Calculated properties

When the (100) surface of LaAgOSe (P4/nmm) (8.2 Å film) is calculated with HSE06, the conduction band minimum below the vacuum level is 2.3 eV. We ran PBEsol on a (010) slab of monoclinic Bi3SbTe6 (P2_1/m, monoclinic) (8.6 Å thick) and found that its conduction band minimum below the vacuum level is 4.1 eV. When a (11-20) slab of rhombohedral Ba2AuO2I (R-3m, rhombohedral) (8.7 Å thick) is calculated with r2SCAN, the conduction band minimum below the vacuum level is 1.4 eV. We ran r2SCAN+rVV10 on a (001) slab of monoclinic SrOsO3 (C2/m, monoclinic) (8.2 Å thick) and found that its conduction band minimum below the vacuum level is 4.1 eV. When a (100) slab of orthorhombic HfTi2SiO8 (Cmm2, orthorhombic) (9.6 Å thick) is calculated with r2SCAN, the conduction band minimum below the vacuum level is 6.0 eV. When an isolated sheet of Hf3S4Se2 is calculated with TM, the conduction band minimum below the vacuum level is 5.0 eV. When a (100) slab of orthorhombic ScAlTa2O8 (Cmmm, orthorhombic) (9.7 Å thick) is calculated with HSE06, the conduction band minimum below the vacuum level is 5.5 eV. When a (001) slab of orthorhombic Cs2PdH2 (Pnnm, orthorhombic) (13.6 Å thick) is calculated with optB88-vdW, the conduction band minimum below the vacuum level is 1.7 eV. We ran LDA on the (010) surface of GaAlNSb (Cc) (11.2 Å film) and found that its conduction band minimum below the vacuum level is 4.2 eV. We ran LDA on an isolated sheet of monoclinic In4Se3S (P2/m, monoclinic) (N = 2 layers) and found that its conduction band minimum below the vacuum level is 4.9 eV. When a (100) slab of orthorhombic silver thioarsenate (Pmn2_1, orthorhombic) (3.9 Å thick) is calculated with r2SCAN, the conduction band minimum below the vacuum level is 3.8 eV. We ran BEEF-vdW on a (11-20) slab of trigonal Al4P2AsSb (P3m1, trigonal) (6.0 Å thick) and found that its conduction band minimum below the vacuum level is 4.6 eV. We ran PBEsol on the (110) surface of SrBiO2Br (P21/m) (10.8 Å film) and found that its conduction band minimum below the vacuum level is 2.8 eV. When the (100) surface of ScCoH3 (Cmcm) (6.9 Å film) is calculated with PBEsol, the conduction band minimum below the vacuum level is 3.3 eV. When a (001) slab of cubic strontium nitride fluoride (Fd-3m, cubic) (7.9 Å thick) is calculated with r2SCAN+D4, the conduction band minimum below the vacuum level is 1.4 eV. We ran rVV10 on an isolated sheet of orthorhombic CrGaSe3 (Cmc2_1, orthorhombic) (1 monolayer) and found that its conduction band minimum below the vacuum level is 4.9 eV.